DFT results

| Compound | Symmetry | Functional | Average interband contribution to Im(ε) in the 800–2500 nm range |
|---|---|---|---|
| tetragonal Ag2AuIn | No. 139 | r²SCAN | 29 |
| monoclinic La5BiS4 | No. 12 | r2SCAN+rVV10 | 12 |
| hexagonal Zr4AuC2P | No. 187 | r²SCAN | 39 |
| Pd5InTe | P4/mmm | r²SCAN | 45 |
| tetragonal V4GaAl | No. 123 | r²SCAN | 27 |
| tetragonal Ta4VRu5 | No. 123 | r²SCAN | 33 |
| monoclinic Ir2Ge5 | No. 15 | r²SCAN | 27 |
| monoclinic MgSi | No. 11 | r²SCAN | 8.3 |
| orthorhombic WNi2Rh | No. 59 | r²SCAN | 43 |
| hexagonal YRh6Sb4 | No. 187 | r²SCAN | 24 |
| Sc2PtP | Amm2 | r²SCAN | 16 |
| hexagonal Ca5Ir19P12 | No. 189 | r²SCAN | 30 |
| monoclinic Sc4BiAsSe2 | No. 10 | r²SCAN | 8.3 |
| tetragonal VMnCo2 | No. 123 | r²SCAN | 36 |
| monoclinic PtTeS | No. 12 | r2SCAN+rVV10 | 23 |
| orthorhombic YAlB4 | No. 65 | r²SCAN | 28 |